Simulation summary

| Crystal | Space group | System | Method | Lowest Γ-point phonon frequency excluding acoustic modes (imaginary reported as negative) [cm^-1] | Mean electronic dielectric constant ε∞ | Static refractive index n(0) averaged over directions |
|---|---|---|---|---|---|---|
| CsUO3Br | P21/m | [010] axis strained uniaxially by +1% | r2SCAN | 27.23 | 3.436 | 1.854 |